DFT results

crystal & symmetry & case & functional & remark & order–disorder T$_{c}$ (MLIP cluster expansion, rescaled to DFT) [K] & onset temperature of the fully disordered phase (DFT-scaled ML-potential cluster expansion) [K] \\
\hline
rock-salt PbTe & Fm-3m & pair: Pb Te & PET-MAD scaled to r²SCAN+rVV10, in a cluster expansion on structures that the potential relaxed and DFT didn't & or higher & 4000 & 4000 \\
CsCl-type nickel beryllide & - & - & PET-OMATPES scaled to r²SCAN, in a cluster expansion on structures that the potential relaxed and DFT didn't & or higher & 4000 & 4000 \\
Fe6Ga2B & P-62m & pair: Fe Ga & PET-OMATPES scaled to r²SCAN, in a cluster expansion on structures that the potential relaxed and DFT didn't & or higher & 4000 & 4000 \\